Compound & Space group & Functional & Result \\
\hline
Sr6PS2Br3 & C2/m, no. 12 & r²SCAN+rVV10 & intraband plasma frequency 3.37 eV; rms Fermi velocity ⟨v_F²⟩^(1/2) 6.11 ×10⁵ m/s; product of electrical resistivity ρ and carrier mean free path λ 27.4 ×10⁻¹⁶ Ω m²; minimum plasma frequency 3.17 eV; largest principal value of ω_p 3.50 eV; ρλ product along the best axis 26.0 ×10⁻¹⁶ Ω m² \\
Cu3As & I-43d & r²SCAN & intraband plasma frequency 2.17 eV; rms Fermi velocity ⟨v_F²⟩^(1/2) 3.47 ×10⁵ m/s; product of electrical resistivity ρ and carrier mean free path λ 40.3 ×10⁻¹⁶ Ω m² \\
Zn5Au2Ba & Immm, no. 71 & r²SCAN & intraband plasma frequency 5.37 eV; rms Fermi velocity ⟨v_F²⟩^(1/2) 7.31 ×10⁵ m/s; product of electrical resistivity ρ and carrier mean free path λ 13.3 ×10⁻¹⁶ Ω m²; minimum plasma frequency 4.74 eV; largest principal value of ω_p 6.00 eV; ρλ product along the best axis 10.4 ×10⁻¹⁶ Ω m² \\
AlPtMgBa & R3m, no. 160 & r²SCAN & intraband plasma frequency 4.16 eV; rms Fermi velocity ⟨v_F²⟩^(1/2) 6.22 ×10⁵ m/s; product of electrical resistivity ρ and carrier mean free path λ 19.8 ×10⁻¹⁶ Ω m²; minimum plasma frequency 1.00 eV; largest principal value of ω_p 5.04 eV; ρλ product along the best axis 13.7 ×10⁻¹⁶ Ω m² \\
Mg6CuIn & I4/mmm & r²SCAN & intraband plasma frequency 7.32 eV; rms Fermi velocity ⟨v_F²⟩^(1/2) 11.0 ×10⁵ m/s; product of electrical resistivity ρ and carrier mean free path λ 10.4 ×10⁻¹⁶ Ω m²; minimum plasma frequency 7.28 eV; largest principal value of ω_p 7.41 eV; ρλ product along the best axis 10.1 ×10⁻¹⁶ Ω m² \\
NiMoTiHf & F-43m, no. 216 & r²SCAN & intraband plasma frequency 3.30 eV; rms Fermi velocity ⟨v_F²⟩^(1/2) 3.71 ×10⁵ m/s; product of electrical resistivity ρ and carrier mean free path λ 17.8 ×10⁻¹⁶ Ω m² \\
Zn4AuCu2Pt & Pmm2, no. 25 & r²SCAN & intraband plasma frequency 7.58 eV; rms Fermi velocity ⟨v_F²⟩^(1/2) 10.7 ×10⁵ m/s; product of electrical resistivity ρ and carrier mean free path λ 9.46 ×10⁻¹⁶ Ω m²; minimum plasma frequency 6.34 eV; largest principal value of ω_p 8.55 eV; ρλ product along the best axis 7.61 ×10⁻¹⁶ Ω m² \\
Pt7MnCa2P3 & I-4m2, no. 119 & r²SCAN & intraband plasma frequency 2.64 eV; rms Fermi velocity ⟨v_F²⟩^(1/2) 3.83 ×10⁵ m/s; product of electrical resistivity ρ and carrier mean free path λ 29.9 ×10⁻¹⁶ Ω m²; minimum plasma frequency 1.34 eV; largest principal value of ω_p 3.08 eV; ρλ product along the best axis 21.9 ×10⁻¹⁶ Ω m² \\
GaMn8Nb3 & R3m, no. 160 & r²SCAN & intraband plasma frequency 1.22 eV; rms Fermi velocity ⟨v_F²⟩^(1/2) 1.05 ×10⁵ m/s; product of electrical resistivity ρ and carrier mean free path λ 37.4 ×10⁻¹⁶ Ω m²; minimum plasma frequency 1.15 eV; largest principal value of ω_p 1.35 eV; ρλ product along the best axis 32.7 ×10⁻¹⁶ Ω m² \\
Sn3Ca & P4mm, no. 99 & r²SCAN & intraband plasma frequency 4.06 eV; rms Fermi velocity ⟨v_F²⟩^(1/2) 8.51 ×10⁵ m/s; product of electrical resistivity ρ and carrier mean free path λ 28.0 ×10⁻¹⁶ Ω m²; minimum plasma frequency 3.40 eV; largest principal value of ω_p 4.35 eV; ρλ product along the best axis 24.9 ×10⁻¹⁶ Ω m² \\
La3GeS2 & P-3m1, no. 164 & r²SCAN+rVV10 & intraband plasma frequency 3.12 eV; rms Fermi velocity ⟨v_F²⟩^(1/2) 5.09 ×10⁵ m/s; product of electrical resistivity ρ and carrier mean free path λ 26.6 ×10⁻¹⁶ Ω m²; minimum plasma frequency 2.95 eV; largest principal value of ω_p 3.20 eV; ρλ product along the best axis 25.8 ×10⁻¹⁶ Ω m² \\
Cr4FeF12 & Immm, no. 71 & r²SCAN+U & intraband plasma frequency 1.46 eV; rms Fermi velocity ⟨v_F²⟩^(1/2) 2.29 ×10⁵ m/s; product of electrical resistivity ρ and carrier mean free path λ 55.2 ×10⁻¹⁶ Ω m²; minimum plasma frequency 0.03 eV; largest principal value of ω_p 1.89 eV; ρλ product along the best axis 35.3 ×10⁻¹⁶ Ω m² \\
Fe3Ni & Pm-3n & r²SCAN & intraband plasma frequency 5.74 eV; rms Fermi velocity ⟨v_F²⟩^(1/2) 4.59 ×10⁵ m/s; product of electrical resistivity ρ and carrier mean free path λ 10.4 ×10⁻¹⁶ Ω m²; transport spin polarisation 77 % \\
Co10GeB3 & Fm-3m, no. 225 & r²SCAN & intraband plasma frequency 2.17 eV; rms Fermi velocity ⟨v_F²⟩^(1/2) 1.24 ×10⁵ m/s; product of electrical resistivity ρ and carrier mean free path λ 20.4 ×10⁻¹⁶ Ω m²; transport spin polarisation 70 % \\
Ag12Zn3In & P4/mmm & r²SCAN & intraband plasma frequency 7.50 eV; rms Fermi velocity ⟨v_F²⟩^(1/2) 11.6 ×10⁵ m/s; product of electrical resistivity ρ and carrier mean free path λ 10.6 ×10⁻¹⁶ Ω m²; minimum plasma frequency 7.04 eV; largest principal value of ω_p 7.72 eV; ρλ product along the best axis 10.0 ×10⁻¹⁶ Ω m² \\
Ru2MnTi & P4/mmm, no. 123 & r²SCAN & intraband plasma frequency 4.66 eV; rms Fermi velocity ⟨v_F²⟩^(1/2) 4.98 ×10⁵ m/s; product of electrical resistivity ρ and carrier mean free path λ 12.4 ×10⁻¹⁶ Ω m²; minimum plasma frequency 4.61 eV; largest principal value of ω_p 4.76 eV; ρλ product along the best axis 11.8 ×10⁻¹⁶ Ω m² \\
Ni5HfP2 & Immm, no. 71 & r²SCAN & intraband plasma frequency 3.28 eV; rms Fermi velocity ⟨v_F²⟩^(1/2) 2.69 ×10⁵ m/s; product of electrical resistivity ρ and carrier mean free path λ 13.3 ×10⁻¹⁶ Ω m²; minimum plasma frequency 3.02 eV; largest principal value of ω_p 3.44 eV; ρλ product along the best axis 12.2 ×10⁻¹⁶ Ω m² \\
Pd6Sr2SiSb & C2/m, no. 12 & r²SCAN & intraband plasma frequency 2.95 eV; rms Fermi velocity ⟨v_F²⟩^(1/2) 4.25 ×10⁵ m/s; product of electrical resistivity ρ and carrier mean free path λ 26.0 ×10⁻¹⁶ Ω m²; minimum plasma frequency 2.34 eV; largest principal value of ω_p 3.33 eV; ρλ product along the best axis 20.9 ×10⁻¹⁶ Ω m² \\
Al2Pd8Ge & C2/m, no. 12 & r²SCAN & intraband plasma frequency 4.59 eV; rms Fermi velocity ⟨v_F²⟩^(1/2) 5.47 ×10⁵ m/s; product of electrical resistivity ρ and carrier mean free path λ 13.5 ×10⁻¹⁶ Ω m²; minimum plasma frequency 4.32 eV; largest principal value of ω_p 4.86 eV; ρλ product along the best axis 12.4 ×10⁻¹⁶ Ω m² \\
MoNbTi2 & F-43m, no. 216 & r²SCAN & intraband plasma frequency 6.15 eV; rms Fermi velocity ⟨v_F²⟩^(1/2) 4.92 ×10⁵ m/s; product of electrical resistivity ρ and carrier mean free path λ 6.79 ×10⁻¹⁶ Ω m²; transport spin polarisation 31 % \\
GaZnNiCo & F-43m, no. 216 & r²SCAN & intraband plasma frequency 4.89 eV; rms Fermi velocity ⟨v_F²⟩^(1/2) 6.27 ×10⁵ m/s; product of electrical resistivity ρ and carrier mean free path λ 13.2 ×10⁻¹⁶ Ω m² \\
BaSr2Zn6 & P6/mmm & r²SCAN & intraband plasma frequency 4.95 eV; rms Fermi velocity ⟨v_F²⟩^(1/2) 5.93 ×10⁵ m/s; product of electrical resistivity ρ and carrier mean free path λ 13.2 ×10⁻¹⁶ Ω m²; minimum plasma frequency 4.76 eV; largest principal value of ω_p 5.05 eV; ρλ product along the best axis 12.4 ×10⁻¹⁶ Ω m² \\
GaBi & Cmcm & r²SCAN+rVV10 & intraband plasma frequency 9.43 eV; rms Fermi velocity ⟨v_F²⟩^(1/2) 13.9 ×10⁵ m/s; product of electrical resistivity ρ and carrier mean free path λ 8.04 ×10⁻¹⁶ Ω m²; minimum plasma frequency 8.60 eV; largest principal value of ω_p 10.04 eV; ρλ product along the best axis 7.41 ×10⁻¹⁶ Ω m² \\
Al2AgBa & Cmcm, no. 63 & r²SCAN & intraband plasma frequency 4.04 eV; rms Fermi velocity ⟨v_F²⟩^(1/2) 5.86 ×10⁵ m/s; product of electrical resistivity ρ and carrier mean free path λ 18.8 ×10⁻¹⁶ Ω m²; minimum plasma frequency 3.25 eV; largest principal value of ω_p 4.50 eV; ρλ product along the best axis 15.8 ×10⁻¹⁶ Ω m² \\